Simulation summary

formula & space group & functional & Ta$_5$Fe–Nb$_5$Fe mixing energy (C2/m endmembers as reference) [meV atom⁻¹] & Hill-averaged Poisson ratio & isotropic aggregate V$_P$ [km/s] & polycrystalline shear wave velocity [km/s] & elastic-constant Debye temperature T$_D$ [K] \\
\hline
TaNb4Fe & C2/m & PBEsol & 14.78 & 0.363 & 5.194 & 2.407 & 318.3 \\